{"formula": "cubic Ba₂AlNbO₆ (barium aluminum niobate)", "sg": "Fm3̄m", "case": "temperature: 600, mass of: Ba, mass: 87.6", "xc": "Boltzmann equation in r2SCAN, with Ba's mass set to 87.6", "mean lattice thermal conductivity at 600 K by the Boltzmann equation in r2SCAN, with one element's mass changed [W/(m K)]": 4.35, "lattice thermal conductivity in its best direction at 600 K by the Boltzmann equation in r2SCAN, with one element's mass changed [W/(m K)]": 4.35, "lattice thermal conductivity in its worst direction at 600 K by the Boltzmann equation in r2SCAN, with one element's mass changed [W/(m K)]": 4.35, "ratio of the best direction's lattice thermal conductivity to the worst's at 600 K by the Boltzmann equation in r2SCAN, with one element's mass changed": 1.00, "mean lattice thermal conductivity with one isotope of each element at 600 K by the Boltzmann equation in r2SCAN, with one element's mass changed [W/(m K)]": 4.36, "mean width of the phonons, as a share of their frequency, at 600 K by the Boltzmann equation in r2SCAN, with one element's mass changed [%]": 4.80}